PbZnSe2 (R3m), at 1.5 GPa / DFT (PBEsol) / (V − V_0)/V_0: -3.674 %
orthorhombic tridymite (SiO2) (#20), ε = -4.5% along [010], all other strain components zero / DFT (PBE) / conduction-band effective mass: 0.55 m₀ [measured: SiO2 (amorphous): electron mass 0.5 m_e (film, tunnelling effective mass, thermally grown thin oxide, Fowler-Nordheim tunnelling)]
SnBe2SiN4 (#40) / AM05 / conduction-band effective mass: 0.36 m₀
TiZrBa2O6 (#225), +1% strain applied along the [110] axis / DFT (PBE) (remark: doubtful: the result may have an error that comes from the set-up or the analysis) / conduction-band effective mass: 0.61 m₀